Computed values

4H-carborundum (space group P63mc), Ge–vacancy complex (Ge(Si)–V(Si)), Si(k) and Si(k) sites, total magnetization 2 μ_B (q = -2) and 1 μ_B (q = -3) / DD-r²SCAN (remark: the spin is unsure; the pair isn't bound at some charges) / (2-/3-) charge transition level above the VBM: 2.86 eV / (2-/3-) charge transition level below the CBM: 0.64 eV
monoclinic zirconium oxide (space group P21/c), N atom occupying an O lattice site, O site with Zr coordination number 3 and average bond distance 2.09 Å, supercell moment 0 μB for charge +1, 1 μB for charge 0 / HISS (remark: one charge is never the lowest (negative U); this method missed its lab check) / (+/0) charge transition level above the VBM: 2.42 eV / (+/0) charge transition level below the CBM: 3.72 eV